Computed values

We ran transition-state theory on rev-vdW-DF2//r²SCAN+rVV10 on the reaction Ru(EtCp)* + H2 → RuH* + EtCpH on methylated amorphous SiO2 (a model of SiOCH), with 2.8 Si-CH3 and 1.4 OH per nm², carrying the product of O-H* + Ru(EtCp)2 → O-Ru(EtCp)* + EtCpH (in-plane cell area 1.45 nm², pressure of the gas 10 Pa) (remark: not checked against measurements; a lower path may exist; a spin crossing wasn't calculated; one patch of a glass that a learned potential made; the precursor's own reaction is doubtful; the product can fall back, so it assumes a further step that takes 1 s; the slab may have a lower form) and found that its log10 of net reaction events per site per second at 150 °C, disregarding competing reactions is -26.9, its log10 of net reaction events per site per second at 250 °C, disregarding competing reactions is -23.7, its log10 of net reaction events per site per second at 350 °C, disregarding competing reactions is -19.4 and its log10 of net reaction events per site per second at 450 °C, disregarding competing reactions is -15.5. We ran transition-state theory on ωB97M-V//r²SCAN+rVV10 on the reaction OH* + phenol → OPh* + H2O on amorphous Al2O3 with 7.2 OH per nm² (1.11 nm² cell, gas at 10 Pa) (remark: r2SCAN+rVV10 missed its lab check on sticking probabilities; includes a surface proton's move; one patch of a glass that a learned potential made; other bonds change too; the slab has a lower form) and found that its log10 of net reaction events per site per second at 150 °C, disregarding competing reactions is 3.1, its log10 of net reaction events per site per second at 250 °C, disregarding competing reactions is 2.9, its log10 of net reaction events per site per second at 350 °C, disregarding competing reactions is 2.3 and its log10 of net reaction events per site per second at 450 °C, disregarding competing reactions is 1.8. We ran transition-state theory on optB88-vdW//r²SCAN+rVV10 on the reaction N-H* + Ru(tmm)(CO)3 → N-Ru(CO)3(tmm·H)* (Ru(tmm)(CO)3 = tricarbonyl(trimethylenemethane)ruthenium) at a full inhibitor layer of CF3COOH (bound by CF3COOH + NH2* → C2O2F3* + NH3; 3.4 per nm²), less one molecule per cell, on amorphous Si3N4, surface groups: 4.3 NH2/nm² + 4.3 NH/nm² (in-plane cell area 1.16 nm², pressure of the gas 10 Pa) (remark: not checked against measurements; from a constrained structure, not a true saddle; its edge-sharing tetrahedra may be unusually reactive; one patch of a glass that a learned potential made; the product can fall back, so it assumes a further step that takes 1 s; the slab has a lower form; the true top may be higher; with estimated vibrations) and found that its log10 of net reaction events per site per second at 150 °C, disregarding competing reactions is -11.2, its log10 of net reaction events per site per second at 250 °C, disregarding competing reactions is -11.7 and its log10 of net reaction events per site per second at 350 °C, disregarding competing reactions is -11.9. When the reaction HfCp(NMe2)3 → Hf(C5H5)(NMe2)2* + NMe2* (HfCp(NMe2)3 = (cyclopentadienyl)tris(dimethylamido)hafnium) at a full inhibitor layer of butanethiol (bound by BuSH → C4H9S* + ½ H2; 5.7 per nm²), less one molecule per cell, on clean ruthenium (0001) surface (in-plane cell area 1.57 nm², pressure of the gas 10 Pa) is calculated with transition-state theory on r²SCAN+rVV10 (remark: not checked against measurements; from a constrained structure, not a true saddle; the final products' energy is unknown; with estimated vibrations), the log10 of net reaction events per site per second at 150 °C, disregarding competing reactions is -61.1, the log10 of net reaction events per site per second at 250 °C, disregarding competing reactions is -50.7 and the log10 of net reaction events per site per second at 350 °C, disregarding competing reactions is -43.7.